{"formula": "BaSrOTe", "sg": "P4/nmm", "case": "electrons", "xc": "HSE06 + spin-orbit coupling", "Seebeck coefficient at 300 K (doping 1e+18 per cm³) [μV/K]": -385, "Seebeck coefficient at 300 K (doping 1e+19 per cm³) [μV/K]": -196, "Seebeck coefficient at 300 K (doping 1e+20 per cm³) [μV/K]": -62}
{"formula": "Be1 Cd1 P4 Si2", "sg": "I-4", "case": "valence-band holes", "xc": "HSE06 + spin-orbit coupling", "Seebeck coefficient at 300 K (doping 1e+18 per cm³) [μV/K]": 502, "Seebeck coefficient at 300 K (doping 1e+19 per cm³) [μV/K]": 311, "Seebeck coefficient at 300 K (doping 1e+20 per cm³) [μV/K]": 149, "Seebeck coefficient at 300 K (doping 1e+21 per cm³) [μV/K]": 70}
{"formula": "cadmium germanium nitride", "sg": "I-42d", "case": "CB electrons", "xc": "HSE06 + spin-orbit coupling", "Seebeck coefficient at 300 K (doping 1e+18 per cm³) [μV/K]": -272, "Seebeck coefficient at 300 K (doping 1e+19 per cm³) [μV/K]": -106, "Seebeck coefficient at 300 K (doping 1e+20 per cm³) [μV/K]": -28}
{"formula": "Ba2AgSi3", "sg": "Fddd", "case": "holes", "xc": "r2SCAN + spin-orbit coupling", "remark": "The undoped crystal's own electrons and holes change the coefficient by 10 μV/K or more up to 10¹⁹ per cm³ at 300 K, up to 10²⁰ at 600 K and up to 10²¹ at 900 K, and the second set's often at heavier doping and lower temperature too. Those values, of which some even have their sign reversed, hang on the gap, and on giving electrons and holes the same relaxation time. r2SCAN usually makes a gap too narrow. HSE06 gives these bands a gap of 0.17 eV", "Seebeck coefficient at 300 K (doping 1e+18 per cm³) [μV/K]": 13, "Seebeck coefficient at 300 K (doping 1e+19 per cm³) [μV/K]": 132, "Seebeck coefficient at 300 K (doping 1e+20 per cm³) [μV/K]": 221, "Seebeck coefficient at 300 K (doping 1e+21 per cm³) [μV/K]": 59}
{"formula": "double perovskite LiBa2ReO6", "sg": "Fm-3m", "case": "valence-band holes", "xc": "r2SCAN + spin-orbit coupling", "Seebeck coefficient at 300 K (doping 1e+18 per cm³) [μV/K]": 779, "Seebeck coefficient at 300 K (doping 1e+19 per cm³) [μV/K]": 580, "Seebeck coefficient at 300 K (doping 1e+20 per cm³) [μV/K]": 383, "Seebeck coefficient at 300 K (doping 1e+21 per cm³) [μV/K]": 192}
{"formula": "molybdenum dioxydifluoride", "sg": "Cmcm", "case": "valence-band holes", "xc": "r2SCAN + spin-orbit coupling", "Seebeck coefficient at 300 K (doping 1e+18 per cm³) [μV/K]": 667, "Seebeck coefficient at 300 K (doping 1e+19 per cm³) [μV/K]": 468, "Seebeck coefficient at 300 K (doping 1e+20 per cm³) [μV/K]": 270, "Seebeck coefficient at 300 K (doping 1e+21 per cm³) [μV/K]": 82}
{"formula": "CuInSnS4", "sg": "Imma", "case": "electrons", "xc": "HSE06 + spin-orbit coupling", "Seebeck coefficient at 300 K (doping 1e+18 per cm³) [μV/K]": -431, "Seebeck coefficient at 300 K (doping 1e+19 per cm³) [μV/K]": -243, "Seebeck coefficient at 300 K (doping 1e+20 per cm³) [μV/K]": -87, "Seebeck coefficient at 300 K (doping 1e+21 per cm³) [μV/K]": -21}
{"formula": "O6 Te2 Ti1", "sg": "P2_1/c", "case": "valence-band holes", "xc": "r2SCAN + spin-orbit coupling", "Seebeck coefficient at 300 K (doping 1e+18 per cm³) [μV/K]": 688, "Seebeck coefficient at 300 K (doping 1e+19 per cm³) [μV/K]": 490, "Seebeck coefficient at 300 K (doping 1e+20 per cm³) [μV/K]": 298, "Seebeck coefficient at 300 K (doping 1e+21 per cm³) [μV/K]": 139}
{"formula": "AgGa(SeO4)2", "sg": "C2/m", "case": "holes", "xc": "HSE06 + spin-orbit coupling", "remark": "The holes are so heavy that they may hop rather than move in bands, which the calculation assumes", "Seebeck coefficient at 300 K (doping 1e+18 per cm³) [μV/K]": 764, "Seebeck coefficient at 300 K (doping 1e+19 per cm³) [μV/K]": 566, "Seebeck coefficient at 300 K (doping 1e+20 per cm³) [μV/K]": 367, "Seebeck coefficient at 300 K (doping 1e+21 per cm³) [μV/K]": 166}
{"formula": "LaCuTeS", "sg": "P21/c", "case": "holes", "xc": "HSE06 + spin-orbit coupling", "Seebeck coefficient at 300 K (doping 1e+18 per cm³) [μV/K]": 374, "Seebeck coefficient at 300 K (doping 1e+19 per cm³) [μV/K]": 192, "Seebeck coefficient at 300 K (doping 1e+20 per cm³) [μV/K]": 86, "Seebeck coefficient at 300 K (doping 1e+21 per cm³) [μV/K]": 30}
{"formula": "rubidium metaborate", "sg": "R-3c", "case": "valence-band holes", "xc": "r2SCAN + spin-orbit coupling", "remark": "The holes are so heavy that they may hop rather than move in bands, which the calculation assumes", "Seebeck coefficient at 300 K (doping 1e+18 per cm³) [μV/K]": 729, "Seebeck coefficient at 300 K (doping 1e+19 per cm³) [μV/K]": 530, "Seebeck coefficient at 300 K (doping 1e+20 per cm³) [μV/K]": 335, "Seebeck coefficient at 300 K (doping 1e+21 per cm³) [μV/K]": 155}
{"formula": "Nd1 O1 Sb1 Zn1", "sg": "P4/nmm", "case": "valence-band holes", "xc": "HSE06 hybrid DFT", "Seebeck coefficient at 300 K (doping 1e+18 per cm³) [μV/K]": 595, "Seebeck coefficient at 300 K (doping 1e+19 per cm³) [μV/K]": 397, "Seebeck coefficient at 300 K (doping 1e+20 per cm³) [μV/K]": 204, "Seebeck coefficient at 300 K (doping 1e+21 per cm³) [μV/K]": 51}
{"formula": "holmium pentaphosphide", "sg": "P2_1/m", "case": "CB electrons", "xc": "HSE06 hybrid DFT", "Seebeck coefficient at 300 K (doping 1e+18 per cm³) [μV/K]": -428, "Seebeck coefficient at 300 K (doping 1e+19 per cm³) [μV/K]": -232, "Seebeck coefficient at 300 K (doping 1e+20 per cm³) [μV/K]": -72}
{"formula": "barium tin niobium oxide Ba6SnNb4O18", "sg": "R-3m", "case": "CB electrons", "xc": "HSE06 + spin-orbit coupling", "Seebeck coefficient at 300 K (doping 1e+18 per cm³) [μV/K]": -729, "Seebeck coefficient at 300 K (doping 1e+19 per cm³) [μV/K]": -532, "Seebeck coefficient at 300 K (doping 1e+20 per cm³) [μV/K]": -340, "Seebeck coefficient at 300 K (doping 1e+21 per cm³) [μV/K]": -160}
{"formula": "SrSc2O4", "sg": "Cmcm", "case": "electrons", "xc": "r2SCAN + spin-orbit coupling", "Seebeck coefficient at 300 K (doping 1e+18 per cm³) [μV/K]": -474, "Seebeck coefficient at 300 K (doping 1e+19 per cm³) [μV/K]": -279, "Seebeck coefficient at 300 K (doping 1e+20 per cm³) [μV/K]": -110, "Seebeck coefficient at 300 K (doping 1e+21 per cm³) [μV/K]": -29}
{"formula": "Ge1 O6 Sr2 Zr1", "sg": "Fm-3m", "case": "CB electrons", "xc": "HSE06 + spin-orbit coupling", "Seebeck coefficient at 300 K (doping 1e+18 per cm³) [μV/K]": -575, "Seebeck coefficient at 300 K (doping 1e+19 per cm³) [μV/K]": -379, "Seebeck coefficient at 300 K (doping 1e+20 per cm³) [μV/K]": -196, "Seebeck coefficient at 300 K (doping 1e+21 per cm³) [μV/K]": -70}
{"formula": "F3 O1 Sb1", "sg": "P-1", "case": "valence-band holes", "xc": "HSE06 + spin-orbit coupling", "remark": "The holes are so heavy that they may hop rather than move in bands, which the calculation assumes", "Seebeck coefficient at 300 K (doping 1e+18 per cm³) [μV/K]": 748, "Seebeck coefficient at 300 K (doping 1e+19 per cm³) [μV/K]": 550, "Seebeck coefficient at 300 K (doping 1e+20 per cm³) [μV/K]": 352, "Seebeck coefficient at 300 K (doping 1e+21 per cm³) [μV/K]": 155}
{"formula": "barium strontium oxide BaSr5O6", "sg": "C2/m", "case": "valence-band holes", "xc": "r2SCAN + spin-orbit coupling", "Seebeck coefficient at 300 K (doping 1e+18 per cm³) [μV/K]": 708, "Seebeck coefficient at 300 K (doping 1e+19 per cm³) [μV/K]": 510, "Seebeck coefficient at 300 K (doping 1e+20 per cm³) [μV/K]": 313, "Seebeck coefficient at 300 K (doping 1e+21 per cm³) [μV/K]": 133}
{"formula": "Au3SnP7", "sg": "P21/m", "case": "holes", "xc": "r2SCAN + spin-orbit coupling", "remark": "The undoped crystal's own electrons and holes change the coefficient by 10 μV/K or more up to 10¹⁹ per cm³ at 300 K, up to 10²⁰ at 600 K and up to 10²⁰ at 900 K, and the second set's often at heavier doping and lower temperature too. Those values, of which some even have their sign reversed, hang on the gap, and on giving electrons and holes the same relaxation time. r2SCAN usually makes a gap too narrow. HSE06 gives these bands a gap of 0.47 eV", "Seebeck coefficient at 300 K (doping 1e+18 per cm³) [μV/K]": 88, "Seebeck coefficient at 300 K (doping 1e+19 per cm³) [μV/K]": 267, "Seebeck coefficient at 300 K (doping 1e+20 per cm³) [μV/K]": 121, "Seebeck coefficient at 300 K (doping 1e+21 per cm³) [μV/K]": 24}
{"formula": "indium digermanate", "sg": "Fd-3m", "case": "CB electrons", "xc": "r2SCAN + spin-orbit coupling", "Seebeck coefficient at 300 K (doping 1e+18 per cm³) [μV/K]": -303, "Seebeck coefficient at 300 K (doping 1e+19 per cm³) [μV/K]": -128, "Seebeck coefficient at 300 K (doping 1e+20 per cm³) [μV/K]": -34}
{"formula": "Mg4 N12 P6 Te1", "sg": "I-43m", "case": "valence-band holes", "xc": "HSE06 + spin-orbit coupling", "Seebeck coefficient at 300 K (doping 1e+18 per cm³) [μV/K]": 681, "Seebeck coefficient at 300 K (doping 1e+19 per cm³) [μV/K]": 484, "Seebeck coefficient at 300 K (doping 1e+20 per cm³) [μV/K]": 290, "Seebeck coefficient at 300 K (doping 1e+21 per cm³) [μV/K]": 125}
{"formula": "Sb1 Sc1 Se3", "sg": "P2_1/m", "case": "CB electrons", "xc": "r2SCAN + spin-orbit coupling", "remark": "The undoped crystal's own electrons and holes change the coefficient by 10 μV/K or more up to 10¹⁹ per cm³ at 900 K, and the second set's often at heavier doping and lower temperature too. Those values hang on the gap, and on giving electrons and holes the same relaxation time. r2SCAN usually makes a gap too narrow. HSE06 gives these bands a gap of 1.08 eV", "Seebeck coefficient at 300 K (doping 1e+18 per cm³) [μV/K]": -525, "Seebeck coefficient at 300 K (doping 1e+19 per cm³) [μV/K]": -327, "Seebeck coefficient at 300 K (doping 1e+20 per cm³) [μV/K]": -136, "Seebeck coefficient at 300 K (doping 1e+21 per cm³) [μV/K]": -28}
{"formula": "dinitrogen tetraoxide", "sg": "P-1", "case": "CB electrons", "xc": "HSE06 + spin-orbit coupling", "Seebeck coefficient at 300 K (doping 1e+18 per cm³) [μV/K]": -680, "Seebeck coefficient at 300 K (doping 1e+19 per cm³) [μV/K]": -482, "Seebeck coefficient at 300 K (doping 1e+20 per cm³) [μV/K]": -285, "Seebeck coefficient at 300 K (doping 1e+21 per cm³) [μV/K]": -106}
{"formula": "indium selenide In2Se5", "sg": "Cc", "case": "valence-band holes", "xc": "r2SCAN + spin-orbit coupling", "Seebeck coefficient at 300 K (doping 1e+18 per cm³) [μV/K]": 593, "Seebeck coefficient at 300 K (doping 1e+19 per cm³) [μV/K]": 395, "Seebeck coefficient at 300 K (doping 1e+20 per cm³) [μV/K]": 204, "Seebeck coefficient at 300 K (doping 1e+21 per cm³) [μV/K]": 64}
{"formula": "As1 Ga1 O6 Zn2", "sg": "C2/c", "case": "valence-band holes", "xc": "HSE06 + spin-orbit coupling", "Seebeck coefficient at 300 K (doping 1e+18 per cm³) [μV/K]": 776, "Seebeck coefficient at 300 K (doping 1e+19 per cm³) [μV/K]": 578, "Seebeck coefficient at 300 K (doping 1e+20 per cm³) [μV/K]": 380, "Seebeck coefficient at 300 K (doping 1e+21 per cm³) [μV/K]": 183}
{"formula": "calcium gallium oxide Ca3Ga2O6", "sg": "I4/mmm", "case": "valence-band holes", "xc": "r2SCAN + spin-orbit coupling", "Seebeck coefficient at 300 K (doping 1e+18 per cm³) [μV/K]": 553, "Seebeck coefficient at 300 K (doping 1e+19 per cm³) [μV/K]": 354, "Seebeck coefficient at 300 K (doping 1e+20 per cm³) [μV/K]": 159, "Seebeck coefficient at 300 K (doping 1e+21 per cm³) [μV/K]": 50}
{"formula": "gold sesquioxide", "sg": "Fdd2", "case": "CB electrons", "xc": "HSE06 + spin-orbit coupling", "Seebeck coefficient at 300 K (doping 1e+18 per cm³) [μV/K]": -558, "Seebeck coefficient at 300 K (doping 1e+19 per cm³) [μV/K]": -362, "Seebeck coefficient at 300 K (doping 1e+20 per cm³) [μV/K]": -184, "Seebeck coefficient at 300 K (doping 1e+21 per cm³) [μV/K]": -70}
{"formula": "Ba1 Ge1 O4 Sr1", "sg": "P2_12_12_1", "case": "valence-band holes", "xc": "HSE06 + spin-orbit coupling", "remark": "The holes are so heavy that they may hop rather than move in bands, which the calculation assumes", "Seebeck coefficient at 300 K (doping 1e+18 per cm³) [μV/K]": 746, "Seebeck coefficient at 300 K (doping 1e+19 per cm³) [μV/K]": 547, "Seebeck coefficient at 300 K (doping 1e+20 per cm³) [μV/K]": 350, "Seebeck coefficient at 300 K (doping 1e+21 per cm³) [μV/K]": 158}
{"formula": "marcasite-type ruthenium ditelluride", "case": "CB electrons", "xc": "HSE06 + spin-orbit coupling", "Seebeck coefficient at 300 K (doping 1e+18 per cm³) [μV/K]": -476, "Seebeck coefficient at 300 K (doping 1e+19 per cm³) [μV/K]": -286, "Seebeck coefficient at 300 K (doping 1e+20 per cm³) [μV/K]": -166, "Seebeck coefficient at 300 K (doping 1e+21 per cm³) [μV/K]": -102}
{"formula": "silver copper titanium sulfide Ag2Cu2TiS4", "sg": "I-42m", "case": "valence-band holes", "xc": "HSE06 + spin-orbit coupling", "Seebeck coefficient at 300 K (doping 1e+18 per cm³) [μV/K]": 606, "Seebeck coefficient at 300 K (doping 1e+19 per cm³) [μV/K]": 409, "Seebeck coefficient at 300 K (doping 1e+20 per cm³) [μV/K]": 219, "Seebeck coefficient at 300 K (doping 1e+21 per cm³) [μV/K]": 91}
{"formula": "niobium sulfide NbS4", "sg": "C2/c", "case": "CB electrons", "xc": "r2SCAN + spin-orbit coupling", "remark": "The undoped crystal's own electrons and holes change the coefficient by 10 μV/K or more up to 10¹⁸ per cm³ at 900 K, and the second set's often at heavier doping and lower temperature too. Those values hang on the gap, and on giving electrons and holes the same relaxation time. r2SCAN usually makes a gap too narrow", "Seebeck coefficient at 300 K (doping 1e+18 per cm³) [μV/K]": -566, "Seebeck coefficient at 300 K (doping 1e+19 per cm³) [μV/K]": -370, "Seebeck coefficient at 300 K (doping 1e+20 per cm³) [μV/K]": -191, "Seebeck coefficient at 300 K (doping 1e+21 per cm³) [μV/K]": -69}
{"formula": "O4 S1 Te1", "sg": "Ima2", "case": "CB electrons", "xc": "HSE06 + spin-orbit coupling", "Seebeck coefficient at 300 K (doping 1e+18 per cm³) [μV/K]": -620, "Seebeck coefficient at 300 K (doping 1e+19 per cm³) [μV/K]": -422, "Seebeck coefficient at 300 K (doping 1e+20 per cm³) [μV/K]": -226, "Seebeck coefficient at 300 K (doping 1e+21 per cm³) [μV/K]": -61}